First-principles data

We ran LDA on NbPtS4 in P2/m (remark: doubtful: it includes the strain energy of another functional's geometry) and found that its energy of mixing from PtS2 and NbS2 in the P-3m1 structure is 168.2 meV/atom.